{"formula": "Cs2CaHgCl6", "sg": "Fm-3m, #225", "xc": "r²SCAN+rVV10", "mean Bader basin volume (Cs) [Å³]": 38.6, "mean Bader basin volume (Ca) [Å³]": 12.6, "mean Bader basin volume (Hg) [Å³]": 18.8, "mean Bader basin volume (Cl) [Å³]": 32.3}
{"formula": "Mo2(PO4)3", "sg": "P-1, #2", "xc": "r²SCAN+U", "mean Bader basin volume (Mo) [Å³]": 9.9, "mean Bader basin volume (P) [Å³]": 2.8, "mean Bader basin volume (O) [Å³]": 16.1}
{"formula": "RaVSeS2", "sg": "Amm2, #38", "xc": "r²SCAN+rVV10", "mean Bader basin volume (Ra) [Å³]": 29.4, "mean Bader basin volume (V) [Å³]": 9.1, "mean Bader basin volume (Se) [Å³]": 28.6, "mean Bader basin volume (S) [Å³]": 26.2}
{"formula": "MgNiSn3", "sg": "C2/m, #12", "xc": "r2SCAN", "mean Bader basin volume (Mg) [Å³]": 7.0, "mean Bader basin volume (Ni) [Å³]": 17.6, "mean Bader basin volume (Sn) [Å³]": 28.8}